First-principles data

| Formula | System | Functional | Remark | Zr 3d5/2 XPS binding energy referred to the vacuum level of the surface before adsorption and calibrated to a single measured peak [eV] |
|---|---|---|---|---|
| ZrO2(-111) (monoclinic, hydroxylated, bridging OH at 4.5 nm⁻²) | surface Zr atom (bonded to 6 O, and to Cl of the adsorbate; 1.5 Å below the adsorbate-free surface's top heavy atom) beside intact adsorbed MoO2Cl2, coverage = 0.75/nm2 | r2SCAN ΔSCF on r2SCAN+rVV10 geometries | its lab check passed, but had no case like this; its calibration, in a metal, may not carry over; a bond of the surface opens; less sure for a transition metal in a compound | 186.22 |